| Compound | Case | Functional | Remark | Result |
|---|---|---|---|---|
| indium zinc oxide (amorphous, 5 In per 1 Zn) | In atom (bonded to 5 O; to 6 O without the defect; 3.55 Å from the defect) at an O vacancy (charge +2; the missing O was bonded to 3 In and 1 Zn; nearest metals In at 2.2 Å, In at 2.3 Å, Zn at 2.7 Å, In at 2.7 Å and In at 3.4 Å) | HSE06 on r2SCAN geometries | such values missed their lab check, which had only other elements; a learned potential made the glass; the sign means little, as η is near 1 | quadrupole coupling constant C_Q of ¹¹⁵In -290 MHz |
| amorphous In-Ga oxide (In:Ga = 1:1) | In atom (bonded to 5 O; 2.65 Å from the defect) at interstitial H (charge +1; as a hydroxyl; nearest metals Ga at 2.5 Å, In at 2.6 Å, In at 2.9 Å, Ga at 3.1 Å and Ga at 3.2 Å) | HSE06 on r2SCAN geometries | such values missed their lab check, which had only other elements; a learned potential made the glass | quadrupole coupling constant C_Q of ¹¹⁵In 265 MHz |
| amorphous In-Ga-Zn oxide (In:Ga:Zn = 2:3:1) | In atom (bonded to 6 O; 3.72 Å from the defect) at an O vacancy holding one H (charge +1; as H on metal; the missing O was bonded to 2 In and 2 Ga; nearest metals Ga at 1.9 Å, In at 2.3 Å, Ga at 2.5 Å, In at 2.8 Å and Ga at 3.6 Å) | r²SCAN | such values missed their lab check, which had only other elements; a learned potential made the glass | quadrupole coupling constant C_Q of ¹¹⁵In -265 MHz; asymmetry η_Q of the quadrupole coupling tensor 0.62 |
| amorphous InGaZnO4 (cooled at 3 K/ps) | In atom (neighbours O at 2.01, 2.02, 2.12, 2.33 and 2.43 Å; nearest metal In at 3.14 Å; 3.89 Å from the defect) at interstitial H (charge +1; as a hydroxyl; nearest metals Ga at 2.3 Å, Ga at 2.6 Å, In at 2.8 Å, Zn at 2.9 Å and In at 3.0 Å) | r²SCAN | such values missed their lab check, which had only other elements; a learned potential made the glass; includes a lasting rearrangement of the glass; the sign means little, as η is near 1 | quadrupole coupling constant C_Q of ¹¹⁵In -310 MHz; asymmetry η_Q of the quadrupole coupling tensor 0.97 |
| amorphous In-Ga-Zn oxide (In:Ga:Zn = 2:1:2) | In atom (neighbours O at 2.04, 2.15, 2.30, 2.34 and 2.39 Å; H at 1.85 Å; nearest metal Zn at 3.03 Å; 1.85 Å from the defect) at an O vacancy holding two H (charge 0; as two H on metals; the missing O was bonded to 2 In and 1 Zn; nearest metals Zn at 2.0 Å, In at 2.1 Å, Zn at 2.9 Å, In at 3.1 Å and Zn at 3.4 Å) | HSE06 on r2SCAN geometries | such values missed their lab check, which had only other elements; a learned potential made the glass; includes a lasting rearrangement of the glass | quadrupole coupling constant C_Q of ¹¹⁵In -410 MHz; asymmetry η_Q of the quadrupole coupling tensor 0.44 |
| indium gallium oxide (amorphous, 1 In per 2 Ga) | In atom (bonded to 6 O at 2.09 to 2.37 Å), defect-free, quenched sample 4 | HSE06 on r2SCAN geometries | such values missed their lab check, which had only other elements; a learned potential made the glass | quadrupole coupling constant C_Q of ¹¹⁵In -318 MHz |
| indium zinc oxide (amorphous, 2 In per 1 Zn) | In atom (bonded to 5 O; 3.22 Å from the defect) at two interstitial H from a split H2 (charge 0; as one H on metal and a hydroxyl; the metals nearest to either H are Zn at 1.6 Å, Zn at 2.4 Å, In at 2.5 Å, Zn at 2.6 Å and In at 2.7 Å) | r²SCAN | such values missed their lab check, which had only other elements; a learned potential made the glass | quadrupole coupling constant C_Q of ¹¹⁵In 209 MHz; asymmetry η_Q of the quadrupole coupling tensor 0.16 |
| indium zinc oxide (amorphous, 1 In per 3 Zn) | In atom (bonded to 5 O; 2.94 Å from the defect) at an O vacancy holding one H (charge -1; as H on metal; the missing O was bonded to 1 In and 3 Zn; nearest metals In at 1.5 Å, Zn at 1.8 Å, Zn at 1.9 Å, Zn at 2.2 Å and In at 3.3 Å) | r²SCAN | such values missed their lab check, which had only other elements; a learned potential made the glass; it may ionize in a larger cell; metals trap two of the electrons, and in HSE06 such forms are almost never as stable as charge +1 | quadrupole coupling constant C_Q of ¹¹⁵In -218 MHz; asymmetry η_Q of the quadrupole coupling tensor 0.53 |
| indium gallium oxide (amorphous, 2 In per 1 Ga) | In atom (bonded to 5 O; 2.67 Å from the defect) at interstitial H (charge +1; as a hydroxyl; nearest metals In at 2.3 Å, In at 2.6 Å, In at 2.7 Å, In at 2.7 Å and Ga at 3.0 Å) | LAK on r2SCAN geometries | such values missed their lab check, which had only other elements; a learned potential made the glass | quadrupole coupling constant C_Q of ¹¹⁵In 188 MHz |
| a-In–Ga–Zn–O with cation ratio In:Ga:Zn = 5:1:3 | In atom (bonded to 6 O; to 5 O without the defect; 3.16 Å from the defect) at an O vacancy holding one H (charge -1; as H on metal; the missing O was bonded to 2 In and 2 Zn; nearest metals In at 1.6 Å, In at 2.0 Å, Zn at 2.1 Å, Zn at 3.2 Å and Zn at 3.5 Å) | LAK on r2SCAN geometries | such values missed their lab check, which had only other elements; a learned potential made the glass; metals trap two of the electrons, and in HSE06 such forms are almost never as stable as charge +1; the sign means little, as η is near 1 | quadrupole coupling constant C_Q of ¹¹⁵In -323 MHz |
| a-In–Ga–Zn–O with cation ratio In:Ga:Zn = 2:1:1 | In atom (bonded to 6 O; 3.62 Å from the defect) at an O vacancy (charge 0; the missing O was bonded to 1 In and 2 Ga; nearest metals In at 1.6 Å, Ga at 1.7 Å, Ga at 2.2 Å, Zn at 3.4 Å and Zn at 3.5 Å) | HSE06 on r2SCAN geometries | such values missed their lab check, which had only other elements; a learned potential made the glass | quadrupole coupling constant C_Q of ¹¹⁵In -130 MHz |
| a-In–Ga–Zn–O with cation ratio In:Ga:Zn = 4:1:1 | In atom (bonded to 4 O and 1 H; to 5 O without the defect; 1.86 Å from the defect) at interstitial H (charge -1; as H on metal; nearest metals Zn at 1.6 Å, In at 1.9 Å, Ga at 2.8 Å, In at 2.9 Å and Ga at 3.0 Å) | HSE06 on r2SCAN geometries | such values missed their lab check, which had only other elements; a learned potential made the glass; usually not the lowest form at this charge; includes a lasting rearrangement of the glass | quadrupole coupling constant C_Q of ¹¹⁵In -321 MHz |